First-principles data

otherwise H-covered 4H-SiC(11-20), reaction PH2* → PH* + H* (decomposition of an adsorbed fragment; the group's H moves to a surface C atom that is bonded to its site) at two bonded surface atoms (Si-PH2 and bare C), cell cross-section 1.07 nm² parallel to the surface; ωB97M-V//r2SCAN+rVV10 with a CCSD(T) cluster correction (remark: not checked against measurements); reaction energy (ΔE_rxn): -0.95 eV
a-Si3N4 with 4.3 NH2/nm² and 4.3 NH/nm², reaction APTES → SiC9H23NO3* (in which the surface's N-Si bond parts; APTES = (3-aminopropyl)triethoxysilane), cell footprint 1.16 nm²; r2SCAN+rVV10 (remark: this method missed its lab check on barriers; its edge-sharing tetrahedra may be unusually reactive; one patch of a glass that a learned potential made; the slab has a lower form); transition-state energy referenced to the reactants at infinite separation: 0.12 eV